Calculated properties

With revTPSS, we obtain for Ho1 Rh1 (space group Pm3̄m, No. 221) (remark: 4f moments left out) a spin moment of Rh of 0.00 μB. With RPBE, we obtain for tetragonal Heusler Rh₂FeSn a spin moment of Rh of 0.41 μB and a spin moment of Fe of 3.22 μB.